At the DFT (LDA) level, Al2FeLa3O9 (P4/mmm, No. 123) (at a pressure of 8 GPa) shows an average DOS within approximately ±0.4 eV of the Fermi level of 0.178 states/eV per atom and a spin polarization P close to the Fermi level of -58.12 %.
According to r²SCAN+rVV10, platinum disulfide (P-3m1, No. 164) ((0001) in-plane biaxial strain of +1%) (remark: doubtful: it relaxed to a cell whose proportions differ from the given one's by over 8%) has a strain energy of 2.527 meV/atom and a mean biaxial stress (tension positive) of 2.146 GPa.
According to DFT-PBEsol, AlInN2 (P3m1, No. 156) (keeping the GaAlN2 lattice) has a hole eff. mass (directional harmonic avg.) of 0.627 mₑ.
According to GW (G0W0 from PBE), InSc3N4 (P4/mmm, No. 123) has a calculated E_gap of 1.22 eV.
According to DFT-PBEsol, Nb2CN (R-3m) (-1% biaxial strain in the (10-10) plane) has an average DOS within approximately ±0.2 eV of the Fermi level of 0.314 states/eV per atom, a ⟨v_F⟩ of 7.258 10⁵ m/s, a strain energy of 4.222 meV/atom and a mean biaxial stress (tension positive) of -6.121 GPa.
At the DFT (r2SCAN) level, TiNbRu2 (Fm-3m) shows an average volume per atom of 15.1 Å³/atom.
At the DFT (LDA) level, RhPdCoFe (Pmmm, No. 47) (keeping the FeCoPdNi lattice) shows an average DOS within approximately ±0.2 eV of the Fermi level of 1.148 states/eV per atom, a ⟨v_F⟩ of 3.017 10⁵ m/s, a spin polarization P close to the Fermi level of 14.65 % and a largest atomic spin magnetic moment of 2.579 μ_B.
According to DFT-PBEsol, Al2GaScO6 (R32, No. 155) (R32 ordering, 25% unlike pairs) has an energy relative to the ordered R3 structure of 7.981 meV/atom.
At the PBE+D3(BJ) level, InAgP2O6 (C2) shows a formation enthalpy of -1.53 eV atom⁻¹.
At the DFT-PBE level, Sn2HfFeCr (P21/c, No. 14) shows a magnetization M of 0.00 μ_B/atom.
According to LDA (VWN), SmRuSi (P4/nmm) has an average DOS within approximately ±0.2 eV of the Fermi level of 4.420 states/eV per atom, a spin polarization P close to the Fermi level of 91.19 % and a largest atomic spin magnetic moment of 5.636 μ_B.
At the PET-MAD-S 1.6+D3(BJ) (machine-learned potential) level, Hf3Si3N8 (R3, No. 146) (under uniaxial strain of +1.5% in the [0001] direction) shows an average volume per atom of 11.5 Å³/atom.